Ba2Au2CoO2Se2 [#139] by HSE06 (remark: doubtful: it relaxed to a cell whose proportions differ from the given one's by over 8%) → volume 19.7 Å³ per atom
TiNb2Si2 [#127] by PBEsol → volume 15.3 Å³ per atom